{"compound": "HfO2 with a Pt3Ta metal gate", "method": "r2SCAN with HSE06 band edges", "remark": "a learned potential made the glass; doubtful", "p-SBH [eV]": 3.34}
{"compound": "ZrO2 with a Pt3Cu metal gate", "method": "r2SCAN with HSE06 band edges", "remark": "a learned potential made the glass; doubtful", "p-SBH [eV]": 2.97}
{"compound": "SiO2 with a PtZr metal gate", "method": "r2SCAN with HSE06 band edges", "remark": "a learned potential made the glass; doubtful", "p-SBH [eV]": 5.58}
{"compound": "Rh on amorphous HfO2", "method": "r2SCAN with HSE06 band edges", "remark": "a learned potential made the glass; doubtful", "p-SBH [eV]": 3.19}
{"compound": "BeTiO3/GaN", "method": "r2SCAN with hybrid band edges", "remark": "a learned potential made the glass", "hole injection barrier [eV]": 1.14}
{"compound": "monolayer Bi2Se3 on Ru(11-20)", "method": "r2SCAN+rVV10 with HSE06 band edges", "remark": "the sheet didn't stay whole; this method failed a lab check: a barrier's change between two contacts, against spectra", "p-SBH [eV]": 1.41}
{"compound": "Ta0.6Nd0.4O1.28N0.55/4H-SiC", "method": "r2SCAN with hybrid band edges", "remark": "a learned potential made the glass; 4f levels left out", "hole injection barrier [eV]": 1.28}
{"compound": "Ta0.9Zr0.1O2.45/4H-SiC", "method": "r2SCAN with hybrid band edges", "remark": "a learned potential made the glass", "hole injection barrier [eV]": 2.30}
{"compound": "PtTi on amorphous HfSiO4", "method": "r2SCAN with HSE06 band edges", "remark": "a learned potential made the glass; doubtful", "p-SBH [eV]": 4.75}
{"compound": "Pt3Tl on amorphous HfO2", "method": "r2SCAN with HSE06 band edges", "remark": "a learned potential made the glass; doubtful", "p-SBH [eV]": 3.24}
{"compound": "SiO2 with a CaSb metal gate", "method": "r2SCAN with HSE06 band edges", "remark": "a learned potential made the glass; doubtful", "p-SBH [eV]": 5.86}
{"compound": "HfO2 with a Pt3Au metal gate", "method": "r2SCAN with HSE06 band edges", "remark": "a learned potential made the glass; doubtful", "p-SBH [eV]": 2.81}
{"compound": "TiN (100)/single-layer BiOCl", "method": "r2SCAN+rVV10 with HSE06 band edges", "remark": "this method failed a lab check: a barrier's change between two contacts, against spectra", "p-SBH [eV]": 4.12}
{"compound": "monolayer BiOCl on In(101)", "method": "r2SCAN+rVV10 with HSE06 band edges", "remark": "this method failed a lab check: a barrier's change between two contacts, against spectra", "p-SBH [eV]": 3.85}
{"compound": "AgHf on amorphous Al2O3", "method": "r2SCAN with HSE06 band edges", "remark": "a learned potential made the glass; doubtful", "p-SBH [eV]": 4.55}
{"compound": "NbC (100)/single-layer PbI2", "method": "r2SCAN+rVV10 with HSE06 band edges", "remark": "this method failed a lab check: a barrier's change between two contacts, against spectra", "p-SBH [eV]": 3.04}
{"compound": "amorphous Si0.7Y0.3O1.85 on GaN", "method": "r2SCAN with hybrid band edges", "remark": "a learned potential made the glass", "hole injection barrier [eV]": 1.41}
{"compound": "SiO2 with a Ca3Pt metal gate", "method": "r2SCAN with HSE06 band edges", "remark": "a learned potential made the glass; doubtful", "p-SBH [eV]": 6.33}
{"compound": "Si0.8Zr0.2O2/GaN", "method": "r2SCAN with hybrid band edges", "remark": "a learned potential made the glass", "hole injection barrier [eV]": 2.33}
{"compound": "ZrO2 with a Ba3Au metal gate", "method": "r2SCAN with HSE06 band edges", "remark": "a learned potential made the glass; doubtful", "p-SBH [eV]": 4.33}
{"compound": "HfO2 with an Y metal gate", "method": "r2SCAN with HSE06 band edges", "remark": "a learned potential made the glass; doubtful", "p-SBH [eV]": 4.56}
{"compound": "HfSiO4 with an AlTi metal gate", "method": "r2SCAN with HSE06 band edges", "remark": "a learned potential made the glass; doubtful", "p-SBH [eV]": 4.81}
{"compound": "SiO2 with a Pt3Mg metal gate", "method": "r2SCAN with HSE06 band edges", "remark": "a learned potential made the glass; doubtful", "p-SBH [eV]": 5.21}
{"compound": "Al2O3 with a Ba metal gate", "method": "r2SCAN with HSE06 band edges", "remark": "a learned potential made the glass; doubtful", "p-SBH [eV]": 5.02}
{"compound": "SiO2 with a Zr3Mg metal gate", "method": "r2SCAN with HSE06 band edges", "remark": "a learned potential made the glass; doubtful", "p-SBH [eV]": 5.83}
{"compound": "HfO2 with a CoLa metal gate", "method": "r2SCAN with HSE06 band edges", "remark": "a learned potential made the glass; doubtful", "p-SBH [eV]": 4.56}
{"compound": "Al2O3 with an Y metal gate", "method": "r2SCAN with HSE06 band edges", "remark": "a learned potential made the glass; doubtful", "p-SBH [eV]": 4.89}
{"compound": "LaRe on amorphous HfO2", "method": "r2SCAN with HSE06 band edges", "remark": "a learned potential made the glass; doubtful", "p-SBH [eV]": 4.51}
{"compound": "Al2O3 with a BaPt metal gate", "method": "r2SCAN with HSE06 band edges", "remark": "a learned potential made the glass; doubtful", "p-SBH [eV]": 5.02}
{"compound": "IrRe on amorphous HfO2", "method": "r2SCAN with HSE06 band edges", "remark": "a learned potential made the glass; doubtful", "p-SBH [eV]": 3.33}
{"compound": "SiO2 with a CaSn metal gate", "method": "r2SCAN with HSE06 band edges", "remark": "a learned potential made the glass; doubtful", "p-SBH [eV]": 6.09}
{"compound": "Sr3Ir on amorphous HfO2", "method": "r2SCAN with HSE06 band edges", "remark": "a learned potential made the glass; doubtful", "p-SBH [eV]": 4.61}